DFT results

r²SCAN+rVV10 predicts that CeY3Rh4P4 (space group C2) (+1% biaxial strain in the (001) plane) (remark: doubtful: the average over energy may be far from the value at the Fermi level itself, and can even change the other way) has an electronic density of states near the Fermi level (within about 0.4 eV) of 0.848 states/eV per atom. vdW-DF-cx predicts that Ni5Al6 (space group Immm, orthorhombic) (ε_biax = +2% in the (001) plane) has an electronic density of states near the Fermi level (within about 0.4 eV) of 0.402 states/eV per atom. AM05 predicts that Rh4IrPtAl6 (space group P4/mmm, tetragonal) has an electronic density of states near the Fermi level (within about 0.4 eV) of 0.313 states/eV per atom. GGA-PBEsol gives WNi2Si3 (space group Pmc2_1, orthorhombic) (ε_biax = +0.75% in the (100) plane) an electronic density of states near the Fermi level (within about 0.4 eV) of 0.258 states/eV per atom, a strain energy E_s of 1.223 meV atom⁻¹ and an average in-plane stress (tensile positive) of 2.020 GPa. r²SCAN gives Re3MoO12 (space group Pmmm) an electronic density of states near the Fermi level (within about 0.4 eV) of 0.191 states/eV per atom. GGA-PBEsol gives Y3Co7Ni2 (space group R-3m, rhombohedral) an electronic density of states near the Fermi level (within about 0.4 eV) of 1.234 states/eV per atom, a degree of spin polarisation around E_F of -46.85 %, a G_VRH of 49.50 GPa, a VRH-averaged elastic modulus E of 133.2 GPa, a C11 of 209.6 GPa and a C12 of 123.9 GPa. r²SCAN+rVV10 predicts that CaY3Al8 (space group R3m, rhombohedral) (ε_biax = -2% in the (0001) plane) has an electronic density of states near the Fermi level (within about 0.4 eV) of 0.496 states/eV per atom. GGA-PBEsol predicts that W17O47 (space group P2/m) has an electronic density of states near the Fermi level (within about 0.4 eV) of 0.218 states/eV per atom. GGA-PBEsol predicts that Co8InSiAl6 (space group Fmmm, orthorhombic) has an electronic density of states near the Fermi level (within about 0.4 eV) of 0.576 states/eV per atom, a degree of spin polarisation around E_F of 11.17 % and a maximum local spin moment of 0.237 μB. PBEsol+D3(BJ) predicts that Au2GaSe3 (space group Cc, monoclinic) has an electronic density of states near the Fermi level (within about 0.4 eV) of 0.403 states/eV per atom. vdW-DF2 gives Co2PdFe9 (space group P4/mmm) an electronic density of states near the Fermi level (within about 0.4 eV) of 0.954 states/eV per atom, a degree of spin polarisation around E_F of -18.45 % and a maximum local spin moment of 2.553 μB. HSE06+D3(BJ) gives ZrSnPt3Se10 (space group P3m1) (+1.6% biaxial strain in the (0001) plane) an electronic density of states near the Fermi level (within about 0.4 eV) of 0.106 states/eV per atom, a strain energy E_s of 6.224 meV atom⁻¹ and an average in-plane stress (tensile positive) of 2.908 GPa. optB88-vdW gives SrCuNiP2 (space group F222, orthorhombic) (I-4m2 ordering) an electronic density of states near the Fermi level (within about 0.4 eV) of 0.333 states/eV per atom. SCAN+rVV10 gives BaV4O6 (space group P4/mmm) an electronic density of states near the Fermi level (within about 0.4 eV) of 0.363 states/eV per atom. MS-B86bl predicts that Sn3Si4C5 (space group P3m1, trigonal) has an electronic density of states near the Fermi level (within about 0.4 eV) of 0.180 states/eV per atom. mBEEF gives NiTi (space group P-3, trigonal) (ε_biax = +2% in the (0001) plane) an electronic density of states near the Fermi level (within about 0.4 eV) of 1.141 states/eV per atom. DFT-LDA predicts that CrZr2NbN4 (space group I-4m2, tetragonal) (nonmagnetic calculation) has an electronic density of states near the Fermi level (within about 0.4 eV) of 0.726 states/eV per atom. r²SCAN gives CoPtAl2 (space group R3, rhombohedral) an electronic density of states near the Fermi level (within about 0.4 eV) of 0.605 states/eV per atom. GGA-PBEsol predicts that CrPt2Cd (space group P4/mmm) has an electronic density of states near the Fermi level (within about 0.4 eV) of 0.702 states/eV per atom, a G_VRH of 80.68 GPa, a VRH-averaged elastic modulus E of 211.8 GPa, a maximum phonon frequency at Γ (simulation cell) of 271.7 cm-1, a maximum local spin moment of 2.060 μB and a ν (Hill average) of 0.313. GGA-PBEsol predicts that Fe3Co2PdNi6 (space group Pmm2) has an electronic density of states near the Fermi level (within about 0.4 eV) of 0.828 states/eV per atom, a degree of spin polarisation around E_F of -51.89 % and a maximum local spin moment of 2.908 μB. OFR2 gives MnCu2Sn (space group I4/mmm, tetragonal) (remark: not the ground state) an electronic density of states near the Fermi level (within about 0.4 eV) of 0.425 states/eV per atom and a maximum local spin moment of 3.561 μB. As measured, MnCu2Sn (Heusler, Fm-3m) has an ordered moment of 4.1 μB (for Mn). DFT-LDA gives Mg4La4BiAs3O2 (space group Amm2, orthorhombic) an electronic density of states near the Fermi level (within about 0.4 eV) of 0.449 states/eV per atom. rev-vdW-DF2 gives TiMo3S2Te6 (space group P3m1, trigonal) (at 4.5 GPa) an electronic density of states near the Fermi level (within about 0.4 eV) of 0.398 states/eV per atom. r²SCAN predicts that Ru3Ag2Co7 (space group P3m1, trigonal) has an electronic density of states near the Fermi level (within about 0.4 eV) of 0.859 states/eV per atom, a degree of spin polarisation around E_F of -34.59 % and a maximum local spin moment of 1.920 μB.